DFT results

monoclinic MnO4Ti (space group P21/c, #14), -2% (001) biaxial strain by PBEsol → largest local spin magnetic moment μ_spin 2.243 Bohr magnetons, E_strain 10.55 meV atom⁻¹, average in-plane normal stress (+ tensile, − compressive) -8.767 GPa
KCuBi2O2Se2 (space group P-4m2) by HSE06 → calculated E_g (direct) 1.635 eV
trigonal CrN4RuV2 (space group P3m1, #156), -3.6% strain applied along the [1-100] axis by LAK → density of states within about 0.2 eV of the Fermi energy 0.557 states/eV per atom
Sc3GaAlSb5 (space group Imm2) by OFR2 (remark: doubtful: it includes the strain energy of another functional's geometry) → ΔH_f -0.34 eV per atom
trigonal Se3Y2 (space group P-3m1, #164), +1.5% [1-100]/[0001] shear strain by QSGW → calculated E_g (direct) 2.603 eV, median of the energy distribution of optical transitions 5.569 eV
cubic AuCo7 (space group Fm-3m, #225) by BEEF-vdW → ΔH_f 0.15 eV per atom
hexagonal BaSn (space group P63/mmc, #194), fixed BaBi cell by vdW-DF-C09 (remark: doubtful) → density of states within about 0.2 eV of the Fermi energy 1.631 states/eV per atom
orthorhombic As2In3P (space group Imm2, #44) by PBEsol → ΔH_f -0.20 eV per atom